Calculated properties

DFT (LDA) gives a neutral vacant In site (Va_In) in ZnInNO in No. 29 (32-atom simulation cell, with respect to the elemental phases) (remark: doubtful: it includes the strain energy of another functional's geometry) a formation energy of 6.8 eV.

TASK predicts that neutral Cd on the Hg site (Cd_Hg) (site 3 of 3) in ordered Mg0.125Cd0.125Hg0.75Se in No. 38 (simulation box of 32 atoms) has a calculated largest energy gap near the Fermi level of 0.520 eV and a calculated HOMO-LUMO energy gap ΔEHL of 0.520 eV.

DFT-PBEsol predicts that Ru4Co5 in No. 139 has a density of 11.18 g/cm³, a ⟨dNN⟩ of 2.501 Å, a lattice parameter along the a axis of 7.588 Å, a c-axis lattice parameter of 3.607 Å and an average distance from Co to its 12 nearest neighbors of 2.527 Å.

SG4 gives Ti3Ni in No. 123 a density of states N(E) averaged over approximately EF ± 0.4 eV of 1.203 states/eV per atom.

DFT-r2SCAN gives Sc3Au4 in No. 139 a cell volume per atom of 19 Å^3/atom.

vdW-DF3-opt1 predicts that Sc6Sb5Te in C2/m (remark: doubtful: it includes the strain energy of another functional's geometry) has a formation energy from the elements of -1.1 eV per atom.

DFT-r2SCAN predicts that LaPt4Zn2Al in No. 166 has a cell volume per atom of 17 Å^3/atom.

HSEsol predicts that the (110) TlInF3 surface in No. 12 (16.7 Å thick layer) has an EA of 3.1 eV.

DFT-PBEsol predicts that the (100) AgCuAu2Sn2 surface in No. 71 (6.0 Å thick layer) has a vacuum work function of 4.5 eV.

DFT-PBEsol gives a neutral vacant Ta site (Va_Ta) (site 1 of 2) in ordered Ta0.5Nb0.5N in No. 189 (simulation box of 36 atoms) a density of states N(E) averaged over approximately EF ± 0.4 eV of 0.222 states/eV per atom.

HSE12 predicts that the (11-20) LaAg2Sn surface in No. 194 (11.9 Å thick layer) (remark: doubtful: it includes the strain energy of another functional's geometry) has a surface energy of 0.9 J/m².

HSE12s gives the (110) surface of Ir4Co in I4/m (4.2 Å film) a net magnetic moment μ of 1.4 μB per atom.

PET-OMAD-S (machine-learned potential) predicts that the (11-20) surface of Li2CaAg2As2 in R-3m (11.0 Å film) has a surface energy of 0.8 J/m².

SCAN+rVV10 predicts that ordered ZnSi0.75Ge0.25O3 in No. 146 has an effective mass of electrons of 0.32 m_e.

mTASK predicts that Bi substituting for Sn in BaB2SnO6 in R-3 (1 in 4) has a net μ_spin per cell of 1 μ_B and a maximum local spin moment of 0.196 μ_B.

DFT-r2SCAN gives a neutral native Zr interstitial (Zr_i) in Zr2TiGeO8 in No. 82 (simulation box of 24 atoms) a net μ_spin per cell of 0.000 μ_B.